SrMg2WN4 in Pmn21, at 600 K; DFT (r2SCAN); lattice thermal conductivity (a): 6.1 W/(m K); lattice thermal conductivity (b): 3.1 W/(m K); lattice thermal conductivity (c): 4.1 W/(m K)
Ca4MgSi2N6 in Fddd; DFT (r2SCAN); electronic permittivity: 4.69; ionic permittivity: 20.2; refractive index: 2.17; birefringence: 0.024; reflectance below the gap: 0.136; electronic polarisability: 23.1 Å³ per formula unit
Sc4Ti3O12 in P-1; hybrid DFT (HSE06); electronic permittivity: 4.82; refractive index: 2.19; birefringence: 0.069; reflectance below the gap: 0.140; electronic polarisability: 27.3 Å³ per formula unit
KAlTe2 in I4/mcm, calculated at 600 K; r²SCAN+rVV10; cubic forces at classical thermal displacements percent of harmonic: 29; four phonon percent of heat carrying phonons scattering: 26; tunnelling percent of conductivity: 8
ordered Ge0.5Si0.5O2 in P3121; DFT (r2SCAN); largest longitudinal e: 0.22 C/m²; largest longitudinal d: 4.0 pC/N; largest shear d: 8.1 pC/N; size of hydrostatic d: 0.0 pC/N; largest longitudinal g: 85.3 mV m/N; largest thickness coupling k2: 1.5 %
Sr6ScGa(BO3)6 in R-3; DFT (r2SCAN); highest polar longitudinal frequency: 1346 cm-1
Sr2BiAlS5 in Cmc21, calculated at 300 K; DFT (r2SCAN); median free path (heat carriers): 15 nm; median speed (heat carriers): 1.9 km/s; median lifetime (heat carriers): 7.9 ps
Mn3(P2O7)2 in P-1; r²SCAN+U (remark: has imaginary modes); most imaginary phonon frequency: -98 cm-1
Rb2Al2Sb2O7 in P-3m1, conduction electrons; r²SCAN with spin–orbit coupling; Seebeck coefficient at 600 K (doping 1e+18 per cm³): -615 μV/K; Seebeck coefficient at 600 K (doping 1e+19 per cm³): -418 μV/K; Seebeck coefficient at 600 K (doping 1e+20 per cm³): -227 μV/K; Seebeck coefficient at 600 K (doping 1e+21 per cm³): -76 μV/K
LiH3As2O7 in C2/m; DFT (r2SCAN); isochoric specific heat at 298 K: 0.702 J/(g K)
ordered InAs0.75P0.25 in P-43m; r²SCAN+rVV10; rms displacement along one axis at 0 K (In): 0.042 Å; rms displacement along one axis at 0 K (As): 0.042 Å; rms displacement along one axis at 0 K (P): 0.050 Å
BSeF in P3m1, calculated at 600 K; r²SCAN+rVV10; frequency below which heat is carried (50%): 62 cm-1; frequency below which heat is carried (90%): 141 cm-1